Task: estimate the GGA-PBEsol result for HgGeO3 in No. 167.
Answer: G<sub>Hill</sub> 91.70 GPa, E<sub>Hill</sub> 237.1 GPa, Γ-point frequency of the computational cell's topmost phonon branch 681.0 cm-1, isotropic Poisson ratio (VRH) 0.293, polycrystalline longitudinal sound velocity 5.615 km s⁻¹ and S-wave velocity of the polycrystalline material 3.040 km s⁻¹